{"formula": "wurtzite GaN", "sg": "P63mc", "case": "interstitial Co, charge +1, spin 1, about C3v symmetry, nucleus: Ga with 4 N at 1.86 to 2.06 Å and 1 Co at 2.26 Å, 2.26 Å from the atom with the most spin, mean of 3 alike", "xc": "DD-PBE0 on HSE06 geometries", "e²qQ/h for ⁶⁹Ga [MHz]": -47.6, "atomic spin population (Voronoi partitioning) [electrons]": -0.006}